Crystal; Symmetry; Case; Method; Result
(100)-oriented Ca2NbN3 surface; C2/c, no. 15; 9.2-Å-thick slab; r²SCAN; E_surf 1.33 J/m^2
RuRh8; -; (100) film, about 8 Å thick ({110} on the underlying cubic axes); HSEsol; mean density of states in a window of roughly ±0.2 eV centred on E_F 0.772 states/eV per atom